Computed values

Compound & Space group & System & Method & Remark & Result \\
\hline
single Os atom adsorbed on Rh(110) & - & - & transition-state theory on PBEsol & the same calculation in r2SCAN+rVV10 missed its lab check on barriers; functionals disagree on its spin & rate per path of hopping in the easiest direction (25 °C) 2.8 s⁻¹; rate per path of hopping in the easiest direction (100 °C) 640 s⁻¹; rate per path of hopping in the easiest direction (250 °C) 310000 s⁻¹; rate per path of hopping in the easiest direction (400 °C) 9.7e+06 s⁻¹ \\
gaseous Ru(MeCp)(NH2) & - & name: amido(methylcyclopentadienyl)ruthenium & G0W0@ωB97X-D3(BJ)//ωB97X-D3(BJ) & not checked against measurements & binding energy of occupied level 19 (counted from the highest, with levels of like energy grouped) 23.9 eV; binding energy of occupied level 20 (counted from the highest, with levels of like energy grouped) 25.0 eV; binding energy of occupied level 21 (counted from the highest, with levels of like energy grouped) 26.9 eV \\
cubic yttrium(III) oxide & Ia$\bar{3}$ & Ge substituting for Y neighboring N substituting for O, C1 geometry, q = +3 & PBEsol at r2SCAN's lattice & - & bond length N-O (at the defect) 1.356 Å \\
OH-terminated α-cristobalite SiO$_{2}$(101) with 4.9 single Si-OH groups per nm² & - & band of the bend of OH bonded to Ru and Si (one mode per cell) at the reacting site before the step O-Ru(C5H5)* + H2O → O-Ru(OH)* + CpH (earlier: RuCp2 binds at O-H and loses Cp as CpH), cell area 1.6 nm² & r2SCAN+rVV10 & such values missed their lab check in r2SCAN+rVV10 & harmonic wavenumber 972 cm-1 \\